DFT results

Task: estimate the r²SCAN with a full core hole result for an O atom (neighbours Zn at 1.96 Å (which has 4 O), Zn at 2.00 Å (4 O), Zn at 2.05 Å (4 O), Zn at 2.19 Å (4 O), In at 2.60 Å (6 O)) in amorphous In-Ga-Zn-O (In:Ga:Zn = 1:3:6) (quenched sample no. 5, free of defects, convolved with a 1 eV broadening function, energies calibrated on the observed peak of ZnO) (remark: not checked against measurements; a learned potential made the glass).
Answer: oxygen K-edge photoabsorption cross section at peak 1 of 2 1.18 Mb and σ<sub>abs</sub> at O K-edge peak 2 of 2 0.53 Mb

Q: What does r²SCAN with half a core hole give for an O atom (neighbours In at 2.15 Å (which has 5 O), In at 2.23 Å (5 O), In at 2.29 Å (6 O), In at 2.33 Å (5 O)) in amorphous In-Ga-Zn-O (In:Ga:Zn = 10:1:1) (quenched sample no. 6, free of defects, convolved with a 1 eV broadening function, energies calibrated on the observed peak of ZnO) (remark: not checked against measurements; a learned potential made the glass)?
A: The oxygen K-edge photoabsorption cross section at peak 1 of 2 is 1.27 Mb and the σ<sub>abs</sub> at O K-edge peak 2 of 2 is 1.09 Mb.

Q: What does LAK with a full core hole on r²SCAN geometries give for an O atom (neighbours Ga at 1.87 Å (which has 5 O), Zn at 1.90 Å (4 O), In at 2.05 Å (6 O)) in amorphous phase of InGaZnO<sub>4</sub> (270 K/ps quench) (1 eV broadening applied, energies calibrated with the experimental ZnO peak, for defect-free quenched realization 5 after reorganising to a lower-energy structure) (remark: not checked against measurements; a learned potential made the glass)?
A: The oxygen K-edge photoabsorption cross section at peak 1 of 3 is 1.17 Mb, the σ<sub>abs</sub> at O K-edge peak 2 of 3 is 0.72 Mb and the peak absorption cross section σ<sub>peak</sub> at the oxygen K edge (3rd peak out of 3) is 0.63 Mb.

Q: What does r²SCAN with half a core hole give for an O atom (neighbours Ga at 1.87 Å (which has 4 O), In at 2.22 Å (6 O), In at 2.23 Å (5 O), In at 2.45 Å (6 O)) in non-crystalline In-Ga oxide of metal composition In:Ga = 1:1 (quenched sample no. 5, free of defects, convolved with a 1 eV broadening function, energies calibrated on the observed peak of ZnO) (remark: not checked against measurements; a learned potential made the glass)?
A: The oxygen K-edge photoabsorption cross section at peak 1 of 4 is 0.87 Mb, the σ<sub>abs</sub> at O K-edge peak 2 of 4 is 1.01 Mb, the peak absorption cross section σ<sub>peak</sub> at the oxygen K edge (3rd peak out of 4) is 1.05 Mb and the cross section at the 4th of 4 maxima in the O K-edge XANES is 0.46 Mb.